Simulation summary

Compound, System, Functional, Remark, Result
gaseous Zr(NEt2)4⁺, "doublet, cation of: tetrakis(diethylamido)zirconium", ωB97X-D3(BJ), -, zero-point energy 15.222 eV
gaseous ScCp⁺, "doublet, cation of: (cyclopentadienyl)scandium", ωB97X-D3(BJ), -, zero-point energy 2.281 eV
gaseous SnH3(CF3)⁺, "doublet, cation of: trihydrido(trifluoromethyl)tin", ωB97X-D3(BJ), -, zero-point energy 0.923 eV; min. harmonic vib. freq. 108 cm-1; max. harmonic vib. freq. 2085 cm-1
gaseous CF3I⁺, "doublet, cation of: trifluoroiodomethane", ωB97X-D3(BJ), -, zero-point energy 0.381 eV; min. harmonic vib. freq. 169 cm-1; max. harmonic vib. freq. 1377 cm-1
gaseous CdO⁺, "doublet, cation of: cadmium monoxide", ωB97X-D3(BJ), -, zero-point energy 0.034 eV; harmonic vibrational wavenumber 553 cm-1
gaseous Si(O)MeF⁻, "doublet, anion of: fluoro(methyl)oxosilicon", ωB97X-D3(BJ), -, zero-point energy 1.140 eV; min. harmonic vib. freq. 141 cm-1; max. harmonic vib. freq. 3130 cm-1
gaseous GeH2(NH2)⁺, "singlet, cation of: amidodihydridogermanium", ωB97X-D3(BJ), -, zero-point energy 1.147 eV; min. harmonic vib. freq. 532 cm-1; max. harmonic vib. freq. 3673 cm-1
gaseous In(NCO)⁻, "doublet, anion of: (isocyanato)indium", ωB97X-D3(BJ), -, zero-point energy 0.324 eV
gaseous MgCl(NH2)⁺, "doublet, cation of: amidochloromagnesium", ωB97X-D3(BJ), -, zero-point energy 0.676 eV; min. harmonic vib. freq. 60 cm-1; max. harmonic vib. freq. 3514 cm-1
gaseous GaMe2(CH2SiMe3)⁻, "doublet, anion of: dimethyl(trimethylsilylmethyl)gallium", ωB97X-D3(BJ), the ion is at best metastable, zero-point energy 5.661 eV
gaseous ScH3⁺, "doublet, rearranged, cation of: scandium trihydride", ωB97X-D3(BJ), -, zero-point energy 0.483 eV
gaseous InCl2(NEtMe), name: dichloro(ethylmethylamido)indium, ωB97X-D3(BJ), -, zero-point energy 3.082 eV